DFT results

MgZnGe$_3$Te$_5$ (R3m) was studied in an independent-particle absorption spectrum (r2SCAN, shifted to HSE06's gap), where its theoretical absorption onset relative to the band gap equals 0.07 eV, its birefringence at 589 nm equals 1.126 and its refractive index n (λ = 589 nm) equals 5.86.

NiPd$_3$Cu$_3$H$_3$ (I4mm) was studied in r2SCAN+rVV10, where its ΔE$_f$ equals -0.04 eV/atom.